formula; space group; case; theory; lowest direct r2SCAN+G0W0 bandgap [eV]; Eg,dir − Eg (G0W0 on r2SCAN) [eV]
ThTe2; Pnma; start: r²SCAN; G₀W₀@r2SCAN; 0.82; 0.00
PdSr2O3; Immm; start: r²SCAN; G₀W₀@r2SCAN; 2.58; 0.40
YTlTeSe; R3m; start: r²SCAN; G₀W₀@r2SCAN; 2.81; 0.95
GaTeBr; Pnnm; start: r²SCAN; G₀W₀@r2SCAN; 3.35; 0.00